Task: estimate the r2SCAN meta-GGA result for a Hg dopant on an In site (site 1 of 3) in In₆GaSb₇ (C2/m, #12) (1/18 substitution).
Answer: a-axis length 13.99 Å, unit-cell parameter b 4.259 Å, unit-cell parameter c 12.99 Å, average of the 6 shortest interatomic distances from the doping site 3.080 Å and change in average atomic volume -0.039 %